According to DFT-r2SCAN, GdCuS2 (P21/c, No. 14) has a volumetric mass density of 6.24 g/cm^3, a ΔE vs. competing phases of -24 meV atom⁻¹ and a cohesive energy (E_coh) of 5.05 eV per atom. At the r²SCAN+rVV10 level, K2NiF4-type Sr2FeO4 shows a volumetric mass density of 5.43 g/cm^3, a ΔE vs. competing phases of -20 meV atom⁻¹, a cohesive energy (E_coh) of 5.48 eV per atom and an electronic density of states at the Fermi level N(E_F) of 0.11 per eV per atom. At the DFT-r2SCAN level, UAu2Bi6 (P-3m1) shows a volumetric mass density of 10.78 g/cm^3, a ΔE vs. competing phases of 44 meV atom⁻¹, a cohesive energy (E_coh) of 3.01 eV per atom and an electronic density of states at the Fermi level N(E_F) of 0.46 per eV per atom. According to DFT-r2SCAN, Sr2ZnGe2O7 (P-421m, No. 113) has a volumetric mass density of 4.67 g/cm^3, a ΔE vs. competing phases of -19 meV atom⁻¹ and a cohesive energy (E_coh) of 5.12 eV per atom. At the r²SCAN+rVV10 level, K2NiO2 (Cmmm, No. 65) (no spin) shows a volumetric mass density of 3.85 g/cm^3 and a cohesive energy (E_coh) of 3.81 eV per atom. At the DFT-PBE level, Li2Mo5Ga (P4/mmm, No. 123) shows a volumetric mass density of 7.79 g/cm^3, a cohesive energy (E_coh) of 4.55 eV per atom and an electronic density of states at the Fermi level N(E_F) of 0.78 per eV per atom. According to DFT-r2SCAN, LiAlO2 (Cccm, No. 66) has a volumetric mass density of 3.51 g/cm^3, a ΔE vs. competing phases of 25 meV atom⁻¹ and a cohesive energy (E_coh) of 5.66 eV per atom. In experiments on LiAlO2 (phase not stated), the density is 2.554 g/cm³. At the DFT-r2SCAN level, KSbO2 (C2/c, No. 15) shows a volumetric mass density of 4.26 g/cm^3 and a ΔE vs. competing phases of -38 meV atom⁻¹. At the DFT-r2SCAN level, CsKPb2F6 (I-42m, No. 121) shows a volumetric mass density of 5.55 g/cm^3 and a cohesive energy (E_coh) of 3.92 eV per atom. At the r²SCAN+U level, Fe2O3 (Pnma, No. 62) shows a volumetric mass density of 4.79 g/cm^3. When Fe2O3 (haematite, R-3c) is measured, the density is 5.3 g/cm³ (specific gravity). At the DFT-r2SCAN level, CaRhGe (Pnma, No. 62) shows a volumetric mass density of 6.32 g/cm^3, a ΔE vs. competing phases of 27 meV atom⁻¹, a cohesive energy (E_coh) of 4.60 eV per atom and an electronic density of states at the Fermi level N(E_F) of 0.46 per eV per atom. According to DFT-r2SCAN, Ti4H5 (R-3m, No. 166) has a volumetric mass density of 4.28 g/cm^3, a cohesive energy (E_coh) of 3.78 eV per atom and an electronic density of states at the Fermi level N(E_F) of 0.57 per eV per atom. At the r²SCAN+rVV10 level, Na2La2SnSe5 (C2/m, No. 12) shows a volumetric mass density of 4.99 g/cm^3, a ΔE vs. competing phases of 19 meV atom⁻¹ and a cohesive energy (E_coh) of 4.46 eV per atom. According to DFT-PBE, PbZrF6 (Cmcm, No. 63) has a volumetric mass density of 3.28 g/cm^3, a ΔE vs. competing phases of 29 meV atom⁻¹ and a cohesive energy (E_coh) of 5.24 eV per atom. Experiment gives PbZrF6 (Cmme) a density of 5.9 g/cm³. At the DFT-r2SCAN level, RbKYTaO5 (P4/nmm) shows a volumetric mass density of 5.37 g/cm^3, a ΔE vs. competing phases of 17 meV atom⁻¹ and a cohesive energy (E_coh) of 6.03 eV per atom. According to r²SCAN+U+rVV10, CrTi2O6 (P42/mnm, No. 136) has a volumetric mass density of 4.47 g/cm^3 and a ΔE vs. competing phases of 50 meV atom⁻¹. According to DFT-r2SCAN, Th2CH3 (P-3m1, No. 164) has a volumetric mass density of 10.15 g/cm^3, a cohesive energy (E_coh) of 5.02 eV per atom and an electronic density of states at the Fermi level N(E_F) of 0.281 per eV per atom. According to r²SCAN+rVV10, CsYSe2 (P63/mmc, No. 194) has a volumetric mass density of 4.94 g/cm^3, a ΔE vs. competing phases of -91 meV atom⁻¹ and a cohesive energy (E_coh) of 4.68 eV per atom. According to DFT-PBE, U4ZrTi (Pmmm, No. 47) has a volumetric mass density of 15.30 g/cm^3, a ΔE vs. competing phases of 67 meV atom⁻¹, a cohesive energy (E_coh) of 6.07 eV per atom and an electronic density of states at the Fermi level N(E_F) of 2.09 per eV per atom. According to DFT-r2SCAN, V4CN3 (Pm-3m, No. 221) (no spin) has a volumetric mass density of 6.17 g/cm^3, a cohesive energy (E_coh) of 6.08 eV per atom and an electronic density of states at the Fermi level N(E_F) of 0.742 per eV per atom. At the r²SCAN+U level, O3-NaCoO2 (R-3m) shows a volumetric mass density of 5.09 g/cm^3. According to DFT-PBE, La2BiI (P63/mmc, No. 194) has a volumetric mass density of 6.95 g/cm^3, a ΔE vs. competing phases of 60 meV atom⁻¹, a cohesive energy (E_coh) of 4.13 eV per atom and an electronic density of states at the Fermi level N(E_F) of 0.55 per eV per atom. According to DFT-r2SCAN, TiNi2Be3 (P6/mmm, No. 191) has a volumetric mass density of 5.17 g/cm^3, a ΔE vs. competing phases of -21 meV atom⁻¹, a cohesive energy (E_coh) of 4.64 eV per atom and an electronic density of states at the Fermi level N(E_F) of 0.50 per eV per atom. At the DFT-PBE level, B2 TiPt shows a volumetric mass density of 12.55 g/cm^3, a ΔE vs. competing phases of 146 meV atom⁻¹, a cohesive energy (E_coh) of 6.19 eV per atom and an electronic density of states at the Fermi level N(E_F) of 1.40 per eV per atom.